gaseous WH2Cl, name: chlorodihydridotungsten by ωB97M-V//ωB97X-D3(BJ) (remark: not checked against measurements) → vertical IP 8.60 eV, first adiabatic ionization energy 8.43 eV, EA_v 1.06 eV, EA_ad 1.52 eV, VDE of the anion 2.08 eV
clean Mo(110), reaction Mo(NtBu)2(NMe2)2 → Mo(NtBu)2(NMe2)* + NMe2* (Mo(NtBu)2(NMe2)2 = bis(tert-butylimido)bis(dimethylamido)molybdenum), 1.54 nm² supercell by optB88-vdW//r2SCAN+rVV10 (remark: not checked against measurements) → E(adsorbed products) − E(separated reactants), with the surface annealed -5.24 eV
Cu (space group Fm-3m, No. 225), substitutional Co on the Cu site at the (111) intrinsic stacking fault by PBEsol on r2SCAN geometries (remark: not checked against measurements) → E_seg at the site nearest the fault plane, negative for binding 0.048 eV, segregation energy at the lowest-energy site near the fault (negative = bound) -0.009 eV
gas-phase dissociative electron attachment e⁻ + InMe2(NH3) → InMe2⁻ + NH3 by B2GP-PLYP-D3(BJ)//ωB97X-D3(BJ) (remark: not checked against measurements) → 0 K thermochemical limit for the reaction -0.75 eV
reaction Ta(N(CH3)2)3(NH)* → Ta(N(CH3)2)2(NH)* + N(CH3)2* on N-terminated ε-TaN(10-11) by optB88-vdW//rev-vdW-DF2 (remark: this method puts whole depositions too far uphill) → reaction energy with each species adsorbed separately -0.91 eV
Ge-substituted 3C-SiC (F-43m) at a doping level of 1.8×10²¹ atoms/cm³ (3.7% of Si lattice positions), neutral dopants in a periodic supercell, undoped r2SCAN lattice parameters, without SOC by DFT-r2SCAN (remark: not checked against measurements) → free carriers per dopant in the host bands 0.00
amorphous SiO2 surface bearing 4.1 OH groups per nm², reaction [C2H3O2]* + Mo(NMe2)4 → NMe2* + [C2H3O2]Mo(NMe2)3 (Mo(NMe2)4 = tetrakis(dimethylamido)molybdenum) at a full inhibitor layer of acetic acid (bound by AcOH + OH* → C2H3O2* + H2O; 3.4 per nm²), less one molecule per cell,, at a gas pressure of 10 Pa, in a 1.45 nm² simulation cell by transition-state theory on rev-vdW-DF2//r2SCAN+rVV10 (remark: not checked against measurements; from a constrained structure, not a true saddle; one patch of a glass that a learned potential made; the slab has a lower form; with estimated vibrations) → log10(r_net / s⁻¹) per site at 150 °C, competing reactions neglected -8.6, log10(r_net / s⁻¹) per site at 250 °C, competing reactions neglected -7.9, log10(r_net / s⁻¹) per site at 350 °C, competing reactions neglected -7.4
gas-phase reaction SiH2Br2 + HF → SiHFBr2 + H2 by ωB97M-V//PBE0-D3(BJ) → ΔrH(298 K) -125.8 kJ/mol, free energy change ΔG for the reaction at 298 K, 1 bar -120 kJ/mol, free energy change ΔG for the reaction at 500 K, 1 bar -117 kJ/mol, free energy change ΔG for the reaction at 700 K, 1 bar -114 kJ/mol